DFT results

formula	space group	case	functional	remark	result
intermetallic Y3Fe2Co6Ni	C2/m, #12	-	GGA-PBEsol	doubtful: it relaxed to a cell whose proportions differ from the given one's by over 8%	density of states within about 0.4 eV of the Fermi level 1.270 states/eV per atom; spin polarisation near the Fermi level -44.15 %; largest spin moment on one atom 2.362 μB
intermetallic Zr4Au3In	P4/mmm, #123	-	LDA	-	density of states within about 0.4 eV of the Fermi level 0.976 states/eV per atom
silver cobalt telluride (AgCoTe2)	R-3m, #166	-	MS0	-	density of states within about 0.4 eV of the Fermi level 0.319 states/eV per atom
intermetallic CoNiCuAl	F-43m, #216	-	GGA-PBEsol	-	density of states within about 0.4 eV of the Fermi level 0.943 states/eV per atom
zirconium titanium nitride (Zr3Ti4N7)	R-3m, #166	-	GGA-PBEsol	-	density of states within about 0.4 eV of the Fermi level 0.371 states/eV per atom
intermetallic CrRh3	Pm-3m, #221	substitutional platinum on the rhodium site, x_Pt = 8.33%	OFR2	-	density of states within about 0.4 eV of the Fermi level 1.048 states/eV per atom; spin polarisation near the Fermi level 28.18 %; net spin moment of the cell 6.174 μB; largest spin moment on one atom 2.297 μB
intermetallic La2Zn5Al3	P-4m2, #115	neutral interstitial helium atom, supercell of 30 atoms	HSE06	-	density of states within about 0.4 eV of the Fermi level 0.306 states/eV per atom
MoSi7C8	P3m1, #156	substitutional indium on the silicon site (site 4 of 7), x_In = 14.3%	GFN1-xTB (tight binding)	-	density of states within about 0.4 eV of the Fermi level 0.306 states/eV per atom